[DFT-HSE06] GaNi2Sc3(110) in P4/mmm, t_film = 6.7 Å: theoretical Eg = 0.00 eV
[DFT-HSE06] Ca2IrMg3(10-10) in P63/mmc, t_film = 10.2 Å: theoretical Eg = 0.00 eV
[DFT-HSE06] CuGa5Ti4 in P4/m: theoretical Eg = 0.00 eV
[DFT-PBEsol] AsMnRh in P63mc: theoretical Eg = 0.00 eV
[HISS] Gd2Tl in P63/mmc, (11-20) surface, 5.4 Å film: theoretical Eg = 0.00 eV
[AM05] AsHfRh(010) in Pnma, t_film = 7.8 Å: theoretical Eg = 0.00 eV
[DFT-HSE06] Al3NiSc3Si2, film, in (10-10) orientation,, film thickness ~11 Å, plane indexed on the ordered lattice, Ti replacing the outermost Sc atoms: theoretical Eg = 0.00 eV
[optB86b-vdW] S2SnSr(110) in P21/m, t_film = 8.8 Å: theoretical Eg = 0.86 eV
[HSE12] HgLi2Se4Si(100) in I-42m, t_film = 5.7 Å: theoretical Eg = 2.43 eV
[DFT-HSE06] GePdSiTi2 in Pmc21: theoretical Eg = 0.00 eV
[HSE12s] IrY8Zn2 in C2/m: theoretical Eg = 0.00 eV
[PBEsol+DMFT] scheelite CrErO4(001), t_film = 5.6 Å (remark: 4f levels left out): theoretical Eg = 0.00 eV